transition-state theory on RPBE//r²SCAN+rVV10 gives the etch step (*O)3SiF + CHF3(g) → (*O)2SiF2 + *OCHF2 (CHF3 breaking the Si-O back bond) on OH-terminated amorphous SiO2 (4.1 OH nm⁻²) (Si site with initial bond lengths Si-F 1.58 Å and Si-O 1.60, 1.61, 1.63 Å, breaking the 1.63 Å bond, 1.45 nm² cell) (remark: r2SCAN+rVV10 missed its lab check on barriers; one patch of a glass that a learned potential made; one site of one small amorphous model; the reference surface relaxed to a lower form; the saddle may be that of another motion; the surface is metastable, as it has a lower form) a common logarithm of the rate in s⁻¹ per empty site for crossing the barrier from the gas at 1 Torr and 25 °C of -42.8, a common logarithm of the rate in s⁻¹ per empty site for crossing the barrier from the gas at 1 Torr and 250 °C of -23.8 and a common logarithm of the rate in s⁻¹ per empty site for crossing the barrier from the gas at 1 Torr and 600 °C of -13.4. transition-state theory on HSE06-D3(BJ)//r²SCAN+rVV10 predicts that the etch step (*Ge)2(*GeCl)SiCl + HCl(g) → (*Ge)(*GeCl)SiCl2 + *GeH (HCl breaking the Si-Ge back bond; Ge in place of three of the site's Si neighbours) on Cl/Si(100)-(2×1) with Cl-Si-Si-Cl dimers (cell area 1.18 nm²) (remark: r2SCAN+rVV10 missed its lab check on barriers; a higher saddle may lie on the way) has a common logarithm of the rate in s⁻¹ per empty site for crossing the barrier from the gas at 1 Torr and 25 °C of -24.0, a common logarithm of the rate in s⁻¹ per empty site for crossing the barrier from the gas at 1 Torr and 250 °C of -12.5, a common logarithm of the rate in s⁻¹ per empty site for crossing the barrier from the gas at 1 Torr and 600 °C of -6.2, a log10 k (k in s⁻¹, reaction from the adsorbed state, 25 °C) of -18.0 and a log10 k (k in s⁻¹, reaction from the adsorbed state, 250 °C) of -5.5.